When an O atom (bonded to 1 In and 3 Zn; to 2 In and 2 Zn without the defect; 3.69 Å from the defect) at interstitial H (charge -1; as a hydroxyl; nearest metals Zn at 2.7 Å, In at 2.7 Å, Zn at 2.8 Å, Zn at 3.1 Å and Zn at 3.1 Å) in non-crystalline In-Zn oxide of metal composition In:Zn = 1:2 is calculated with LAK on r²SCAN geometries (remark: such values missed their lab check; a learned potential made the glass; it may ionize in a larger cell; metals trap two of the electrons, and in HSE06 such forms are almost never as stable as charge +1; includes a lasting rearrangement of the glass), the ¹⁷O C_Q is -2.20 MHz.
When the band of the bend of CH bonded to two C and Ru (mixed with the C-C stretch of CH bonded to two C and Ru; the 2nd highest in wavenumber of 6 such; one mode per cell) at the reacting site after the step Ru(EtCp)2 → C14H17Ru* + H* (Ru(EtCp)2 dissociates at a C-H bond of an ethyl's CH3) on Ir(111), with a quarter layer of O in fcc hollows (2×2) (1.0 nm² cell) is calculated with PBEsol (remark: such values missed their lab check in r2SCAN+rVV10; the product may have lower forms), the harmonic frequency ω is 1378 cm^-1.
When Pb replacing Be in α-beryllium oxide is calculated with HSE06, the nearest-neighbor Pb-O distance (charge state -1) is 2.20 angstrom, the off-center displacement of Pb (charge state -1) is 0.18 angstrom, the nearest-neighbor Pb-O distance (charge state -2) is 2.22 angstrom, the off-center displacement of Pb (charge state -2) is 0.25 angstrom, the nearest-neighbor Pb-O distance (charge state -4) is 2.19 angstrom and the off-center displacement of Pb (charge state -4) is 0.29 angstrom.
When an N atom (in C9H24HfN3; bonded to 2 C and Hf; one of 3 alike) of the adsorbed product of the step O-H* + Hf(NEtMe)4 → O-Hf(NEtMe)3* + HNEtMe on hydroxyl-terminated alpha-Al₂O₃(0001) with 5.1 terminal and 5.1 bridging OH groups per square nanometer (coverage 0.73 per nm²) is calculated with r²SCAN ΔSCF on r²SCAN+rVV10 geometries (remark: its lab check passed, but had no case like this; the product may have lower forms), the N 1s core ionization energy (relative to the vacuum level of the surface with no adsorbate, calibrated using one experimental peak) is 402.45 eV.
We ran HSE06 on r²SCAN geometries on a Zn atom (bonded to 4 O; 2.79 Å from the defect) at an O vacancy holding one H (charge -1; as H on metal; the missing O was bonded to 3 In and 1 Ga; nearest metals Ga at 1.6 Å, In at 1.8 Å, In at 2.3 Å, In at 2.7 Å and In at 3.4 Å) in amorphous In-Ga-Zn oxide (In:Ga:Zn = 3:1:1) (remark: such values missed their lab check; a learned potential made the glass; metals trap two of the electrons, and in HSE06 such forms are almost never as stable as charge +1) and found that its ⁶⁷Zn C_Q is -31.2 MHz.
When one Ru atom on free-standing monolayer 1T-SnS2 with one S vacancy in the upper face is calculated with HSE06+rVV10 on r²SCAN+rVV10 geometries (remark: the same calculation in r2SCAN+rVV10 missed its lab check; a lower state that displaces an atom of the sheet isn't counted), the binding energy at the most stable site, relative to the free atom (positive = bound) is 5.97 eV and the lowest-energy-site energy with respect to an adatom on the pristine monolayer is -1.83 eV.
When a shorted capacitor of polar (Pca21) Hf0.5Zr0.5O2 (001) between Ta-ended TaN(111) electrodes (8 cation planes thick, ordered alloy, rock-salt TaN strained to fit the film, abrupt single-domain model, polarization counted from cubic fluorite, with 1/2 O removed and 1/2 F added for each outermost cation at its top interface, polarized toward the top interface) is calculated with PBEsol on r²SCAN+rVV10 geometries (remark: not checked against measurements; an electrode reconstructed; an electrode reconstructed in the reference capacitor), the top-interface n-type SBH change from its stoichiometric value is -0.27 eV.
When Al_3 supported on the 0.5 ML (2×1) phase of O chemisorbed in the threefold hollows of Mo(110) (lowest form found, including any reaction with the surface) is calculated with r²SCAN+rVV10 (remark: this method missed its lab check; it reacts with the surface, and a lower structure may well be missing), the binding energy per atom relative to isolated adatoms (positive = bound) is 0.58 eV, the E_f/atom, referenced to the bulk metal is -0.40 eV and the per-atom atomisation energy of the adsorbed cluster into gas-phase atoms, leaving the clean slab is 4.14 eV.
We ran rev-vdW-DF2 on Rh(CH2CHCH2)(CO)2 adsorbed on Al/Rh-terminated RhAl(110) precovered with 7.9 H per nm² (1.01 nm² cell) and found that its net atoms-in-molecules (AIM) charge of the adsorbate is -0.62 e, its work-function difference between the surface with and without the adsorbate is -0.50 eV and its highest harmonic vibrational frequency of the adsorbate is 3119 cm^-1.
We ran HSE06 on Mn replacing Ti in anatase titanium dioxide in I4₁/amd (charge +1, spin 2, about Cs symmetry) (remark: a lower, rearranged state exists; a state with opposed spins is lower; the ground state is unsure) and found that its total manganese spin population is 2.84 electrons, its total oxygen spin population is 1.16 electrons and its total titanium spin population is 0.00 electrons.
When an unsupported (001) nanosheet comprising 6 cationic layers of orthorhombic Pca21-ZrO₂ (polar axis c, 1×2 cell, with 2 × (OH⁻ added on the positive face and H⁺ added on the negative face), doped with 1 Be for Zr and 1 O vacancy per 53 Å² cell, dopants in the outermost cation layer at the polarization's positive face) is calculated with one-shot HSE06 on r²SCAN+rVV10 orbitals and geometries (remark: not checked against measurements; includes a lasting rearrangement of the host; sensitive to the arrangement of H; the k-mesh can miss a band edge), the IE (positive polar face) is 7.58 eV, the E_vac − E_VBM at the negative polar surface is 6.46 eV, the Eea (positively polarised face) is 2.41 eV, the EA (negative polar face) is 1.30 eV and the calculated bandgap (counting any surface states) is 5.17 eV.
We ran r²SCAN+rVV10 on rescaled r²SCAN geometries on the bound Cl–vacancy pair, with the vacancy on the W site, in tetragonal tungsten disilicide in I4/mmm (remark: not checked against measurements) and found that its log₁₀ cv for 50% Cl trapping at 100 °C (cv in vacancies per host atom) is -84.0, its log₁₀ cv for 50% Cl trapping at 400 °C (cv in vacancies per host atom) is -46.8 and its log₁₀ cv for 50% Cl trapping at 800 °C (cv in vacancies per host atom) is -29.6.
When splitting of CCHC(O)O* into co-products CHC* and CO₂* on the (111) face of platinum is calculated with r²SCAN+rVV10//rev-vdW-DF2 (remark: the same calculation in rev-vdW-DF2 missed its lab check), the activation barrier relative to the adsorbed reactant is 1.10 eV.
When a defect pair of Cl replacing O and Zn replacing Cu in cuprite cuprous oxide (in its lowest form at each charge) is calculated with DD-r²SCAN (remark: not checked against measurements), the lowest principal elastic dipole moment at charge 0 (positive sign: defect expands the lattice) is -0.4 eV, the intermediate eigenvalue of the elastic dipole tensor in charge state 0 (positive for lattice expansion) is 3.2 eV and the P1 in the 0 charge state (elastic dipole principal values ordered P1 ≥ P2 ≥ P3, positive for dilatation of the crystal) is 7.3 eV.
When Ru(PhEt)(chd) adsorbed on Ru(10-15) precovered with 5.9 CO per nm² (1.69 nm² cell, PhEt: ethylbenzene, chd: 1,3-cyclohexadiene) is calculated with optB88-vdW//rev-vdW-DF2 (remark: the same calculation in rev-vdW-DF2 missed its lab check on clean surfaces; a bond is so stretched that an adsorbate may be little more than its pieces; an adsorbate's ring lies on the surface, and has nearly left its metal), the binding energy to the surface (negative if bound) is -4.26 eV.
When a defect pair of Ba replacing Hf and F replacing O in m-hafnium oxide (charge 0, spin 1/2, on the O site with 3 Hf at a mean 2.08 Å, about C1 symmetry, nucleus: Hf with 7 O at 2.00 to 2.76 Å, 2.76 Å from the atom with the most spin) is calculated with DD-PBE0 on HSE06 geometries (remark: this charge is never the stable one; the isotropic part lacks core polarization), the ¹⁷⁷Hf Fermi contact hyperfine interaction is -14.7 MHz and the ¹⁷⁷Hf anisotropic hyperfine parameter b (A∥ = a + 2b) is 0.32 MHz.
We ran rev-vdW-DF2 on the elementary step Al(C₂H₅)Cl* → Al(C₂H₅)* + Cl* on the Al/Cu-terminated η2-CuAl(001) surface, with cell axes ordered b < c < a (remark: this method puts whole depositions too far uphill) and found that its ΔEr (each adsorbed species calculated separately) is 0.11 eV.
When a defect pair of Al replacing Sn and Ga replacing Sn in rutile tin dioxide (charge -1, spin 1/2, about Cs symmetry, nucleus: Sn with 6 O at 2.05 to 2.09 Å, 4.79 Å from the atom with the most spin, mean of 2 alike) is calculated with HSE06 (remark: the isotropic part lacks core polarization), the smallest-magnitude principal value of the ¹¹⁹Sn hyperfine tensor is 7.67 MHz, the principal ¹¹⁹Sn hyperfine coupling constant of intermediate magnitude is 9.94 MHz and the largest-magnitude ¹¹⁹Sn A-tensor principal component is 9.99 MHz.
We ran binary-encounter-Bethe (BEB) theory on G0W0 levels//ωB97X-D3(BJ) on gaseous NHBr2 (name: dibromoamine) (remark: not checked against measurements) and found that its electron-impact ionization rate constant (Maxwellian EEDF, Te = 2 eV) is 3.3e-16 m³/s, its electron-impact ionization rate constant (Maxwellian EEDF, Te = 3 eV) is 2.7e-15 m³/s, its electron-impact ionization rate constant (Maxwellian EEDF, Te = 5 eV) is 1.7e-14 m³/s and its electron-impact ionization rate constant (Maxwellian EEDF, Te = 10 eV) is 8.3e-14 m³/s.
When B on Ga's site next to P on N's site in wurtzite GaN in P63mc (charge 0, Cs symmetry, local vibrational mode: the 5th highest of 7, in a phonon gap) is calculated with r2SCAN (remark: its lab check passed, but had no case like this), the harmonic frequency ω is 439 cm^-1 and the harmonic vibrational frequency with the defect's ¹¹B replaced by ¹⁰B is 441 cm^-1.
When Rh replacing Mg in rock-salt magnesium oxide (charge 0, spin 1/2, about D4h symmetry, nucleus: Mg with 6 O at 2.09 to 2.13 Å, 2.98 Å from the atom with the most spin, mean of 8 alike) is calculated with HSE06 (remark: the isotropic part lacks core polarization), the ²⁵Mg isotropic hyperfine coupling constant is 0.46 MHz and the anisotropic ²⁵Mg hyperfine coupling constant b (A∥ = a + 2b) is -0.14 MHz.
When a lone Ta ad-atom on Pd(100) is calculated with r²SCAN+rVV10 (remark: this method missed its lab check on metal adatoms; the adatom is metastable, as it's lower once it enters or rearranges the surface; the slab's magnetism may be an artefact), the atomic adsorption energy with respect to the isolated atom (negative means binding) is -8.603 eV.
When a defect pair of Hf replacing Ge and P replacing Ge in alpha-quartz germanium dioxide in P3₁21 (charge 0, spin 1/2, about C1 symmetry, nucleus: O with 2 Ge at 1.73 to 1.77 Å, 1.77 Å from the atom with the most spin) is calculated with DD-PBE0 on HSE06 geometries (remark: this charge is never the stable one), the Fermi contact hyperfine coupling a_iso of ¹⁷O is -107 MHz, the axial component of the ¹⁷O hyperfine tensor, (A∥ − A_iso)/2 is -12.5 MHz, the ¹⁷O quadrupole coupling constant is -7.54 MHz and the Voronoi atomic spin population ρ is 0.080 electrons.
We ran PBE0-D3(BJ) on r²SCAN+rVV10 geometries on the reaction Ta-N + HBr → Ta-Br + H-N of one molecule with one Ta-N bond in glassy Ta₃N₅ (at one 2.06 Å bond picked for a low transition state, with the attacked Ta bonded to 6 N, and the leaving N to 3 Ta at angles of 103° and 119° to the bond) (remark: the same calculation in r2SCAN+rVV10 missed its lab check on reaction energies; a learned potential made the glass; other bonds change too; the search is unsure in glasses with a metal; the molecule falls apart with no barrier; the attacked bond doesn't fully break) and found that its reaction energy ΔE referenced to the isolated molecule and the bare glass, negative if favorable is -0.55 eV.
We ran detailed balance with unit sticking on r²SCAN+rVV10//rev-vdW-DF2 on SiI2 adsorbed on Si-terminated HfSi(210) (axes b < c < a) (remark: the same calculation in rev-vdW-DF2 missed its lab check on binding energies) and found that its log₁₀ of the desorption rate coefficient in s⁻¹ at 200 °C is -18.7, its log₁₀ of the desorption rate coefficient in s⁻¹ at 300 °C is -12.5 and its log₁₀ of the desorption rate coefficient in s⁻¹ at 400 °C is -8.2.
When hexagonal ZnO (P63mc) with V substituting for 6.25% of the Zn atoms (2.6×10²¹ cm⁻³) (periodic array of neutral dopants, at the undoped r2SCAN lattice, no spin-orbit coupling) is calculated with r2SCAN (remark: not checked against measurements), the average energy of the next-to-lowest majority-spin V d band within the conduction band, from the valence band edge is 3.42 eV, the E_min − E_VBM of the second-lowest majority-spin V d level in the conduction band is 3.14 eV, the top of the second-lowest majority-spin V d level in the conduction band above the valence band edge is 3.71 eV, the filling fraction of the second-lowest V d level in the conduction band for the majority spin is 0.0 % and the share on V of the second-lowest majority-spin V d level in the conduction band is 65 %.
When gaseous SnClBr3 (name: tribromochlorotin) is calculated with binary-encounter-Bethe (BEB) theory on G0W0 levels//ωB97X-D3(BJ) (remark: not checked against measurements), the electron-impact ionization rate constant (Maxwellian EEDF, Te = 2 eV) is 4.5e-16 m³/s, the electron-impact ionization rate constant (Maxwellian EEDF, Te = 3 eV) is 4.2e-15 m³/s, the electron-impact ionization rate constant (Maxwellian EEDF, Te = 5 eV) is 2.9e-14 m³/s and the electron-impact ionization rate constant (Maxwellian EEDF, Te = 10 eV) is 1.5e-13 m³/s.
When an ordered monolayer of the thiol C12H26S (R-SH → RS* + ½ H2, R = dodecyl) on bare CoSi2(111), ending in a Si-Co-Si trilayer (4.1 molecules per nm², 2 per cell) is calculated with optB88-vdW on rev-vdW-DF2 geometries (remark: not checked against measurements), the ΔE_rxn per molecule (vs uncoated surface + gas, negative if favourable) is -2.58 eV.
We ran HSE06 (partly with r²SCAN force constants) + T-matrix and Boltzmann transport on Sn replacing C in 3C-silicon carbide (charge +2, 2 unpaired electrons, no free-carrier scattering, 1e20 defects/cm³, 300 K, relaxation-time approximation) (remark: the same calculation in r2SCAN missed its lab check on dopants that give free carriers; the defect's scattering is probably a little low; leaves out scattering by the defect's spin or reorientation; may not be converged in the phonon mesh; rough, as its electronic state depends on the k-points) and found that its 50% accumulation frequency of the lattice thermal conductivity is 1.9 THz and its phonon mean free path at 50% cumulative thermal conductivity is 1800 nm.
When an unsupported (111) nanosheet comprising 6 cationic layers of orthorhombic Pca21-Hf₀.₅Zr₀.₅O₂ (polar axis c, Hf and Zr in alternate planes, with 1 × (OH⁻ added on the positive face and H⁺ added on the negative face), doped with 2 La for Hf and 1 O vacancy per 45 Å² cell, dopants in the outermost cation layer at the polarization's positive face) is calculated with LDA on r²SCAN+rVV10 geometries (remark: not checked against measurements; sensitive to the arrangement of H), the E_vac offset change vs. undoped film (P+ face minus P− face) is -1.27 eV.
We ran PBEsol on Sc-doped polar orthorhombic Hf₀.₂₅Zr₀.₇₅O₂ (Pca2₁) with Sc on 6.25% of cation sites and charge-compensating vacancies on 1.56% of O sites (stress-free, one quasi-random Zr23Hf7Sc2O63 cell, uniform polarization reversal through the tetragonal structure) (remark: not checked against measurements) and found that its energy barrier to polarisation reversal, ΔEb is 34.3 meV per formula unit, its relative energy of the reversed state (initial state = 0, dopants not redistributed) is 3.9 meV per formula unit and its Ps = ΔP/2 along the c axis is 50.4 μC/cm².
When the band of the rock of SiH3 bonded to C (mixed with the bend of SiH bonded to C and two Si; the higher in wavenumber of 2 such; one mode per cell) at the reacting site after the step SiH4(g) → SiH3* + H* (at the two atoms of one dimer (bare Si and bare C)) on clean Si(001)-2×1 (2.4 nm² cell) is calculated with PBEsol (remark: not checked against measurements; another conformer than in r2SCAN+rVV10; the product may have lower forms; rough, from few k-points), the IR intensity per cell summed over both in-plane directions is 360 km/mol.